Simulation summary

We ran r2SCAN + spin-orbit coupling on Cs3MnBr7 (P4/mbm) and found that its MAE per unit volume is -0.059 MJ/m³, its E_MAE is -0.14 meV per magnetic atom and its magnetic polarization J (spin only) is 0.09 T.
When CaAu8Sb3 (calcium gold antimonide) (P1, no. 1) is calculated with r²SCAN, the average QTAIM charge of Ca is 1.48 e, the average QTAIM charge of Au is -0.33 e and the average QTAIM charge of Sb is 0.39 e.
When CuMgF4 (I4/mcm) is calculated with r²SCAN, the effective mass of holes in the a–b plane is 14 m_e.
When InSnF3 (indium tin fluoride) (Cmc2_1, no. 36) is calculated with HSE, the calculated minimum direct band gap is 3.08 eV, the calculated band gap with SOC is 3.07 eV and the calculated lowest direct bandgap including spin-orbit interaction is 3.07 eV.